Simulation summary

clean Ru(0001) vs. amorphous Al2O3 with 7.2 OH/nm², initial uptake of isopropoxodimethylaluminium after the inhibitor aniline (100 Pa; a layer with a one-molecule gap in each cell wherever it stays), under 10 Pa of precursor
functional: transition-state theory on rev-vdW-DF2//r2SCAN+rVV10 (no better than guessing on published processes)
remark: this method missed its lab check on sticking probabilities; first steps on ideal surfaces, not a film's selectivity; one patch of a glass that a learned potential made; the slab has a lower form; this approach missed its lab check on selectivity; uptake on Ru(0001) may be too high
log10 of the uptake rate on Ru(0001) over that on Al2O3 (150 °C): 0.0
log10 of the uptake rate on Ru(0001) over that on Al2O3 (250 °C): 0.0
log10 of the uptake rate on Ru(0001) over that on Al2O3 (350 °C): -0.7